Calculated properties

Compound  Space group  Method  Modulus of rigidity [GPa]  Modulus of elasticity in tension [GPa]
AgIn8  I4/mmm  r²SCAN  6  16